PbGe3Sn2S2Se4 (space group Amm2)
functional: SevenNet-0 (machine-learned potential)
mean atomic volume: 26.0 Å³/atom

Ti2PtNiAl2 (space group P-6m2)
functional: HSE06
density of states within about 0.2 eV of the Fermi energy: 0.527 states/eV per atom

MgIn2Te4 (space group P-42m)
functional: MS2
electron effective mass m*: 0.15 m_0

InGa3N4 (space group Amm2), biaxial ε_∥ = +1%, (001) plane
functional: PET-OMAD-S (machine-learned potential)
mean atomic volume: 12.5 Å³/atom

SrGe2Br6 (space group C2/m)
functional: rev-vdW-DF2
theoretical E_g (direct): 2.642 eV

Y5Co4Cu (space group P4/mmm)
functional: WC
density of states within about 0.2 eV of the Fermi energy: 0.658 states/eV per atom
spin polarisation of the electronic states near the Fermi level: -3.02 %
maximum local spin moment: 0.831 μB

ZrWSn2Se8 (space group C2/m)
functional: BEEF-vdW
E_f: -0.51 eV atom⁻¹

InAl3P3Sb (space group Pmm2), on the lattice of GaAl3P3Sb
functional: GW (G₀W₀@r2SCAN)
theoretical E_gap: 1.57 eV